DFT results

monoclinic HfO2 [P21/c], Ca on Hf's site next to interstitial Cu, charge +2, spin 1/2, about C1 symmetry, nucleus: O with 2 Hf at 2.07 to 2.10 Å, 1 O at 2.30 Å and 1 Ca at 2.37 Å, with the most spin; r²SCAN on HSE06 geometries; quadrupole coupling eQVzz/h of ¹⁷O -8.35 MHz; net spin on the atom (in its Voronoi cell) 0.498 electrons
C-type yttrium oxide, N-H pair (N_O–H_i), charge +1, spin 1/2, about C1 symmetry, nucleus: O with 4 Y at 2.19 to 2.31 Å, 4.55 Å from the atom with the most spin; r²SCAN on HSE06 geometries (remark: this charge is never the stable one); quadrupole coupling eQVzz/h of ¹⁷O -0.84 MHz; net spin on the atom (in its Voronoi cell) 0.036 electrons
hexagonal lanthanum oxide, Si-O pair (Si_La–O_i), charge 0, spin 1/2, about C1 symmetry, nucleus: O with 1 Si at 1.66 Å and 3 La at 2.63 to 2.79 Å, 4.63 Å from the atom with the most spin; r²SCAN on HSE06 geometries (remark: this charge is never the stable one); quadrupole coupling eQVzz/h of ¹⁷O -3.05 MHz; net spin on the atom (in its Voronoi cell) 0.022 electrons
monoclinic zirconia [P21/c], Si-Ti pair (Si_Zr–Ti_Zr), charge -1, spin 1/2, about C1 symmetry, nucleus: O with 1 Ti at 2.06 Å and 3 Zr at 2.18 to 2.31 Å, 2.06 Å from the atom with the most spin; r²SCAN on HSE06 geometries; quadrupole coupling eQVzz/h of ¹⁷O -0.91 MHz; net spin on the atom (in its Voronoi cell) 0.006 electrons